{"formula": "I41/amd LuPO4(110) on P21/c ZrO2(110)", "xc": "r2SCAN+rVV10", "ideal work of separation (W_sep) [J/m²]": 1.32, "shortest nearest-neighbour distance across the interface [Å]": 2.11, "interface dipole barrier [eV]": 0.786}
{"formula": "Pnma NiSi(011) on R-3m As(0001)", "xc": "r2SCAN+rVV10", "ideal work of separation (W_sep) [J/m²]": 1.05, "shortest nearest-neighbour distance across the interface [Å]": 2.28, "contact potential difference [eV]": 0.342}
{"formula": "Pm-3m CsPbCl3 (100) on I-4 ZnGa2Se4 (001), lattice match 2", "xc": "r2SCAN+rVV10", "ideal work of separation (W_sep) [J/m²]": 0.799, "shortest nearest-neighbour distance across the interface [Å]": 2.27, "interface dipole barrier [eV]": -1.85}
{"formula": "R-3m Al4C3 (0001) on R-3 MgPSe3 (0001)", "xc": "r2SCAN+rVV10", "ideal work of separation (W_sep) [J/m²]": 0.371, "shortest nearest-neighbour distance across the interface [Å]": 3.23, "interface dipole barrier [eV]": -0.440}
{"formula": "I4/mmm In (101) on Pm-3m CuAu3 (100), lattice match 3", "xc": "r2SCAN+rVV10", "ideal work of separation (W_sep) [J/m²]": 2.23, "shortest nearest-neighbour distance across the interface [Å]": 2.70, "contact potential difference [eV]": -0.961}
{"formula": "P-4m2 CdZnTe2(100) [zincblende (110)] on Imma Zn2SnO4(100) [spinel (110)]", "xc": "r2SCAN+rVV10", "ideal work of separation (W_sep) [J/m²]": 0.889, "shortest nearest-neighbour distance across the interface [Å]": 1.94, "interface dipole barrier [eV]": 0.230}
{"formula": "Fm-3m Ca(100) on Im-3m Nb(110)", "xc": "r2SCAN+rVV10", "ideal work of separation (W_sep) [J/m²]": 1.81, "shortest nearest-neighbour distance across the interface [Å]": 3.06, "contact potential difference [eV]": -1.86}
{"formula": "Pm-3m RbCaF3(100) on R-3m SnSb2Te4(0001)", "xc": "r2SCAN+rVV10", "ideal work of separation (W_sep) [J/m²]": 0.225, "shortest nearest-neighbour distance across the interface [Å]": 3.41, "interface dipole barrier [eV]": -0.0800}